First-principles data

formula, space group, system, functional, remark, ionization potential [eV]
Li2NbO3, C2/m, "(010) surface, 8.8 Å film", HSE12+SOC, -, 4.97
KGeF3, P21/m, "(100) surface, 13.5 Å film", DFT-PBEsol, -, 5.22
CdHg2Se2Te, "Cmc21, orthorhombic", "(100)-oriented surface, 13.2 Å thick film", vdW-DF2, -, 5.57
rhombohedral chromium(III) chloride, -, "nanosheet, N = 2 layers", DFT-r2SCAN, -, 7.38
CuB2C8N8 (copper(II) tetracyanoborate), -, nanosheet, optPBE-vdW, -, 9.06
Mg2SeTe, R3m, "(11-20) surface, 15.3 Å film", DFT-PBEsol, -, 5.75
LiAuH2, "R-3m, rhombohedral", "(11-20)-oriented surface, 11.0 Å thick film", rSCAN, -, 5.08
Zr6PS9Te2, -, "nanosheet, two widely spaced dopants", DFT-PBEsol, doubtful, 5.65
CuSO4 (copper sulfate), "P-42c, tetragonal", "(101)-oriented surface, 3.9 Å thick film", DFT-PBEsol, -, 7.09
SnPt2O6, "C2/m, monoclinic", "nanosheet, 1 ML", HSE06+D3, -, 8.29
Ga4AlSb5, "I-4, tetragonal", "(100)-oriented surface, 9.7 Å thick film", DFT-PBEsol, -, 4.86
Tl2GeF6 (thallium hexafluorogermanate), "P-3m1, trigonal", "(11-20)-oriented surface, 11.6 Å thick film", DFT-HSE06, -, 8.43